Computed values

Q: What does r2SCAN give for the (120) surface of Mg7CrSn4N12 (Pmn21) (no spin)?
A: The surface formation energy is 1.58 J m⁻².

Q: What does r2SCAN+rVV10 give for the (0001) surface of SrAgAs (P63/mmc)?
A: The surface formation energy is 1.06 J m⁻².

Q: What does r2SCAN give for the (100) facet of lithium metavanadate (Pbcn, orthorhombic) (remark: perhaps lowered by a distortion)?
A: The surface formation energy is 0.49 J m⁻².

Task: estimate the r2SCAN result for the (211) surface of GdAgTi2O6 (Pmn21).
Answer: surface formation energy 1.22 J m⁻²